Computed values

Calculations on Rh₃Be₂ intermetallic in P4/mmm, no. 123 (nonmagnetic calculation) with r2SCAN yield a volumetric mass density of 9.69 g/cm3, a cohesive energy of 5.27 eV atom⁻¹ and an electronic density of states at the Fermi level N(E_F) of 0.596 per eV per atom.
With r2SCAN, we obtain for AlSbO4 in Cmmm a hydrogenic acceptor level depth E_A − E_V of 270.71 meV, an acceptor Bohr radius of 2.7 Å, a shallow-donor binding energy in the hydrogenic effective-mass approximation of 49.86 meV, an orbit radius of a donor electron in the hydrogenic model of 13.8 Å and a static relative permittivity ε_r screening a point charge of 10.4.
With r²SCAN+rVV10, we obtain for barium beryllium oxide (BaBe₂O₃) in R3, no. 146 a formation enthalpy of -2.95 eV atom⁻¹.
Calculations on barium palladium arsenide (Ba₂Pd₂As) in Immm, no. 71 with r2SCAN yield a V/N of 25.6 A^3/atom.
With r²SCANh, we obtain for lanthanum copper gallium sulfide (La₃CuGaS₇) in P6₃, no. 173 a calculated energy band gap of 0.00 eV.
Calculations on YWO₄Br in C2/m, no. 12 with r2SCAN yield a volumetric mass density of 5.52 g/cm3, an E_compound − E_competing phases of 5 meV/atom and a cohesive energy of 6.28 eV atom⁻¹.
Calculations on HfPt₅ intermetallic in P6̄2m, no. 189 with r2SCAN yield a magnetic moment of 0.00 μB/atom.
With r2SCAN, we obtain for gallium rhodium chloride (GaRhCl₆) in Fdd2, no. 43 a formation enthalpy of -1.10 eV atom⁻¹.
With PBE, we obtain for CaGdPd intermetallic in P6̄2m, no. 189 a volumetric mass density of 6.21 g/cm3, an E_compound − E_competing phases of 73 meV/atom, a cohesive energy of 3.61 eV atom⁻¹ and an electronic density of states at the Fermi level N(E_F) of 1.16 per eV per atom.
Calculations on lanthanum ruthenium silicide (LaRu₂Si₂) in I4/mmm, no. 139 with r2SCAN yield a volumetric mass density of 7.38 g/cm3, an E_compound − E_competing phases of -106 meV/atom, a cohesive energy of 6.12 eV atom⁻¹ and an electronic density of states at the Fermi level N(E_F) of 0.37 per eV per atom.
Calculations on zinc-doped GaSb with a dopant concentration of 10^17.3 cm⁻³, annealed at 700 °C after growth at 700 °C, an anion share of 0.5 and a hydrogen partial pressure of 10^−1 bar with VASP (PBEsol with hybrid band edges) yield a log10 of the p-type carrier density in 1/cm³ of 18.52, an acceptor depth of 0.0107 eV, a log10 of the compensating charge density in e/cm³ of 15.44 and a μ − μ_sat of -1.01 eV.
With DD-r²SCANH, we obtain for lithium aluminum phosphide (Li₃AlP₂) in Cmce, no. 64 a calculated energy band gap of 2.62 eV. Experiment gives it a band gap of 2.75 eV (orthorhombic, approximate value).
Calculations on the (110) face of TiNiBi intermetallic in F4̄3m, no. 216 with r²SCAN+rVV10 yield a γ_surf of 1.08 J m⁻².
Calculations on Rb2Si3B2O10 in Fdd2 with r2SCAN yield a volumetric mass density of 3.28 g/cm3, an E_compound − E_competing phases of -7 meV/atom and a cohesive energy of 6.12 eV atom⁻¹.
Calculations on Ti₅SiSb₂ in I4/mcm, no. 140 with r2SCAN yield a magnetic moment of 0.00 μB/atom.
With r²SCAN+rVV10, we obtain for barium gallium hydride (BaGa₂H₂) in P3̄m1, no. 164 a volumetric mass density of 5.39 g/cm3, an E_compound − E_competing phases of -95 meV/atom, a cohesive energy of 3.17 eV atom⁻¹ and an electronic density of states at the Fermi level N(E_F) of 0.04 per eV per atom.